Computed values

When palmierite-type strontium orthovanadate is calculated with r2SCAN+D3, the formation energy is -3.15 eV per atom.
When nickel diantimonide [I4/mcm] is calculated with r2SCAN meta-GGA, the formation energy is 0.16 eV per atom. As measured, NiSb2 (ε, Pnnm) has a formation enthalpy of -74.1 kJ/mol.
We ran r2SCAN meta-GGA on Fe3Ir4Be [P-3m1] and found that its formation energy is -0.27 eV per atom.
We ran r2SCAN meta-GGA on ThOsIrSi₂ [P4/nmm] and found that its formation energy is -0.98 eV per atom.
We ran r2SCAN+U on KPdCrF₆ [P4₂/mmc] and found that its formation energy is -2.52 eV per atom.
We ran r2SCAN+rVV10 on Na₂TiTeO₆ [R3] and found that its formation energy is -2.18 eV per atom.
We ran DFT (PBE) on Pt5P2 [C2/c] and found that its formation energy is -0.28 eV per atom.
We ran r2SCAN+U on CrVO₃F [P2₁] and found that its formation energy is -2.56 eV per atom.
We ran HSE06 hybrid DFT on Rb3LuAs2O6 [P-3m1] and found that its formation energy is -2.03 eV per atom.
We ran r2SCAN0 on RbKBr₂ [Fm3̄m] and found that its formation energy is -2.00 eV per atom.
We ran r2SCAN+rVV10 on Cs₂CoO₂ [I4/mmm] and found that its formation energy is -1.34 eV per atom.
We ran r2SCAN+U on Sr₂Mn₂AsF₅ [I4mm] and found that its formation energy is -2.96 eV per atom.
When KFe₂GeAs [I4mm] is calculated with r2SCAN meta-GGA, the formation energy is -0.13 eV per atom.
When RbCu₃Br₄ [P2] is calculated with r2SCAN meta-GGA, the formation energy is -0.76 eV per atom.
When ScIr₃B₂ [P6̄2m] is calculated with DFT (PBE), the formation energy is -0.62 eV per atom.
We ran r2SCAN meta-GGA on CsAuSb [Cmcm] and found that its formation energy is -0.56 eV per atom.
When Hf₂Ta₂O₉ [P1̄] is calculated with r2SCAN meta-GGA, the formation energy is -3.37 eV per atom.
We ran PBE+D3 on Si(NH₃)H₂I₂ [Pmn2₁] and found that its formation energy is -0.30 eV per atom.
When Ti2SiO6 [P42/mnm] is calculated with DFT (PBE), the formation energy is -2.83 eV per atom.
We ran HSE06 hybrid DFT on cubic perovskite CsCdF3 [Pm-3m] and found that its formation energy is -2.56 eV per atom.
When Ti₃FeIr₄B₂ [P4/mbm] is calculated with r2SCAN meta-GGA, the formation energy is -0.78 eV per atom.
When Ti2NbB6 [P6/mmm] is calculated with r2SCAN meta-GGA, the formation energy is -1.01 eV per atom.
We ran r2SCAN+U on MnVF₆ [P1̄] and found that its formation energy is -3.02 eV per atom.
We ran r2SCAN meta-GGA on K₂Sn₂S₅ [C2/c] and found that its formation energy is -0.92 eV per atom.
When Sc3V2Pt3 [P63/mcm] is calculated with r2SCAN meta-GGA, the formation energy is -0.89 eV per atom.
When Ca₂NbMoO₆ [P2₁/c] is calculated with r2SCAN meta-GGA, the formation energy is -2.90 eV per atom.
When Cs₂PbTeO₆ [Fm3̄m] is calculated with r2SCAN+rVV10, the formation energy is -1.24 eV per atom.
We ran r2SCAN+rVV10 on Li₃CrCl₆ [C2/m] and found that its formation energy is -1.88 eV per atom.
We ran r2SCAN meta-GGA on GdPt2Si2 [P4/nmm] and found that its formation energy is -1.15 eV per atom.
When Zr2FeNiGa2 [Pmn21] is calculated with DFT (PBE), the formation energy is -0.51 eV per atom.
We ran r2SCAN meta-GGA on CaTi₂O₂(AsO₄)₂ [Fdd2] and found that its formation energy is -2.42 eV per atom.
We ran r2SCAN meta-GGA on Mn₂Fe₂SiP [P6̄] and found that its formation energy is -0.46 eV per atom.